Calculated properties

- tetragonal In3SbSe2 in I4/mmm, neutral Se antisite on the Sb site (SeSb), 30-atom cell, from the pure elements: MS-PBEl (remark: doubtful: it includes the strain energy of another functional's geometry) ΔEf -0.56 eV